First-principles data

## Sc3MgZr2 (space group P4/mmm, tetragonal)
r2SCAN results
volume-normalized absorption cross section of a small nanosphere in water (400–700 nm): 19 μm²/μm³
volume-normalized absorption cross section of a small nanosphere in water (700–1350 nm): 5.5 μm²/μm³

## Mo3Cr3Ge2 (space group Pmm2, orthorhombic)
r2SCAN results
average QTAIM atomic volume of Mo: 15.3 Å^3
average QTAIM atomic volume of Cr: 11.5 Å^3
average QTAIM atomic volume of Ge: 16.0 Å^3

## La6Pt4Bi (space group Cmcm, orthorhombic)
r2SCAN results
atomic volume: 30 Å^3/atom

## Sr2FeRuO6 (space group Fm-3m, cubic), recoil-free γ-ray resonance absorption by ruthenium-99
r2SCAN results
Ru IS vs. Ru metal: 0.06 mm/s
quadrupole coupling eQV_zz at the Ru site: -0.01 mm/s
EFG V_zz (Ru): -0.174 ×10²¹ V/m²
asymmetry parameter of the electric field gradient at Ru: 0.00